compound & system & theory & remark & result \\
\hline
α-cristobalite SiO2(101) surface with 4.9 single silanol groups/nm² & reaction O-Si(SiCl3)Cl2* + Me2NNH2 → O-Si(SiCl3)Cl(NHNMe2)* + HCl (co-reactant's ligand exchange; following O-H* + Si2Cl6 → O-Si(SiCl3)Cl2* + HCl; the grafted Si is bonded to one O of the surface; SiCl3 = trichlorosilyl), 1.63 nm² surface cell & HSE06-D3(BJ)//r2SCAN+rVV10 with a ωB97M-V cluster correction & r2SCAN+rVV10 missed its lab check on barriers; a higher saddle may lie on the way; no saddle was found & transition-state energy above the adsorbed reactants 0.84 eV \\
(100) germanium with a 2×1 dimer reconstruction and every dimer atom singly F-terminated & etch step (*Ge)GeF3 + H2O(g) → *GeH + GeF3(OH)(g) (H2O breaking the last Ge-Ge back bond; once the site has reacted with 2 F2), 1.28 nm² supercell & RPBE//r2SCAN+rVV10 & r2SCAN+rVV10 missed its lab check on barriers; a barrierless path may exist; a higher saddle may lie on the way; other bonds change too; the saddle covers only a later part of the step & intrinsic activation barrier (referenced to the adsorbed reactants) 0.83 eV; ETS (relative to separated reactants) 0.46 eV \\
(0001) surface of β-Si3N4 terminated by NH2 (6.0 nm⁻²) and NH (6.0 nm⁻²) & etch step (*N)2(*NH)SiF + HF(g) + H2O(g) → (*N)2SiF2···*NH2 + H2O(g) (HF adding across the Si-N back bond (to *NH), with H2O as the proton's relay; biaxially strained by +4%), 1.62 nm² supercell & rev-vdW-DF2//r2SCAN+rVV10 & r2SCAN+rVV10 missed its lab check on barriers; the saddle covers only part of the step & intrinsic activation barrier (referenced to the adsorbed reactants) 1.26 eV; maximum energy increase from any state to any later state along the reaction path, counting desorption 1.33 eV \\